Simulation summary

| compound | symmetry | system | theory | remark | result |
|---|---|---|---|---|---|
| monoclinic AgLiF4 | No. 14 | (001) slab, 4.0 Å thick film | DFT-PBEsol | - | valence band maximum below the vacuum level 8.20 eV |
| Al4Ga2Te3Se3 | - | sheet | HSEsol | doubtful: it includes the strain energy of another functional's geometry | mixing energy relative to isostructural Al2TeSe and Ga2TeSe sheets -8.612 meV per atom |